We ran r²SCAN on Ni$_5$Ge [Cmmm] and found that its current spin polarization P (majority minus minority) is 47 %, its smallest principal plasma frequency is 4.04 eV, its largest principal plasma frequency is 4.91 eV, its resistivity–MFP product is 10.1 10⁻¹⁶ Ω m², its ρλ along the best axis is 8.3 10⁻¹⁶ Ω m² and its resistivity scaling figure of merit ρ$_0$ × λ (worst axis) is 13.1 10⁻¹⁶ Ω m².